DFT-LDA run on Re3Co (#194) finished: density of states within about 0.2 eV of the Fermi level = 0.875 states/eV per atom
AM05 run on NbReSi (P-62m), (10-10) surface, 6.0 Å film finished: density of states within about 0.2 eV of the Fermi level = 1.014 states/eV per atom
DFT-LDA run on Si2CGe (#31) finished: density of states within about 0.2 eV of the Fermi level = 0.175 states/eV per atom
PW91 run on BaSi2 (#191) finished: density of states within about 0.2 eV of the Fermi level = 0.582 states/eV per atom
DFT-LDA run on Co3Pd4 (C2/m), (100) surface, 10.5 Å film finished: density of states within about 0.2 eV of the Fermi level = 1.228 states/eV per atom, spin polarisation near the Fermi level = -75.30 %, largest spin moment on one atom = 1.904 μB
DFT-LDA run on ordered Hf0.5Ti0.5Si(0 1 0) surface (#26), t_film = 15.4 Å finished: density of states within about 0.2 eV of the Fermi level = 0.607 states/eV per atom
GGA-PBEsol run on Ta (Im-3m), (001) surface, 10.0 Å film finished: density of states within about 0.2 eV of the Fermi level = 0.861 states/eV per atom
optB88-vdW run on NiAl2(0 1 0) surface (#11), t_film = 7.0 Å finished: density of states within about 0.2 eV of the Fermi level = 0.534 states/eV per atom
DFT-LDA run on CoSe (P4/nmm), sheet, 4 layers (remark: doubtful: the average over energy may be far from the value at the Fermi level itself, and can even change the other way) finished: density of states within about 0.2 eV of the Fermi level = 1.135 states/eV per atom
GGA-PBE run on MnP-type NiSi(0 0 1) surface (#62), t_film = 8.4 Å finished: density of states within about 0.2 eV of the Fermi level = 0.524 states/eV per atom
PBE+U run on TiVO4(1 0 0) surface (#113), t_film = 6.9 Å (remark: doubtful) finished: density of states within about 0.2 eV of the Fermi level = 0.162 states/eV per atom, spin polarisation near the Fermi level = 100 %
GGA-PBE run on Pd, slab model of the (10-10) surface, thickness ≈ 14 Å, Ag substituted for the outermost Pd finished: density of states within about 0.2 eV of the Fermi level = 1.861 states/eV per atom